Computed values

HSE06 ΔSCF on r2SCAN+rVV10 geometries predicts that a C atom (bonded to 3 H and In; 1.3 Å above the adsorbate-free surface's top heavy atom) of intact adsorbed InMe3 on hydroxylated (-111) surface of monoclinic ZrO2 with 4.5 bridging OH groups per nm² (at a coverage of 0.75/nm²) (remark: its lab check passed, but had no case like this; a bond of the surface opens) has an EB(C 1s) (adsorbate-free surface E_vac = 0, calibrated to one experimental line) of 288.10 eV.
PBEsol ΔSCF on r2SCAN+rVV10 geometries predicts that a C atom (bonded to 2 H, N and C) of intact adsorbed (3-aminopropyl)triethoxysilane on a-Al2O3 (7.2 OH/nm²) (at a coverage of 0.45/nm²) (remark: its lab check passed, but had no case like this; one small patch, and a learned potential made the glass; the surface is metastable, as it has a lower form) has an EB(C 1s) (adsorbate-free surface E_vac = 0, calibrated to one experimental line) of 291.20 eV.
HSE06 ΔSCF on r2SCAN+rVV10 geometries gives a C atom (in a molecule with no bond to the surface; bonded to H and 2 C; one of 2 alike) of intact adsorbed thiophene on amorphous HfO2 with 6.7 OH per nm² (coverage 0.84 per nm²) (remark: its lab check passed, but had no case like this; one small patch, and a learned potential made the glass) an EB(C 1s) (adsorbate-free surface E_vac = 0, calibrated to one experimental line) of 289.52 eV.
HSE06 ΔSCF on r2SCAN+rVV10 geometries predicts that a C atom (in C4H12NO3Si; bonded to N and 3 C) of the adsorbed product of the step O-SiH2(NHtBu)* + O3 → O-SiH(NHtBu)(OOOH)* (earlier: SiH2(NHtBu)2 binds at O-H and loses NHtBu as tBuNH2) on (101) face of alpha-cristobalite SiO2 carrying 4.9 hydroxyls per square nanometre as single silanols (at a coverage of 0.61/nm²) (remark: its lab check passed, but had no case like this; the product may have lower forms) has an EB(C 1s) (adsorbate-free surface E_vac = 0, calibrated to one experimental line) of 291.71 eV.